First-principles data

We ran SevenNet-l3i5 (machine-learned potential) on AlGaIn2O4 (P-3m1) and found that its Hill shear modulus is 59.42 GPa, its VRH Young's modulus is 151.6 GPa, its c11 is 217.9 GPa, its c12 is 83.99 GPa, its c13 is 0.40 GPa and its c33 is 421.0 GPa.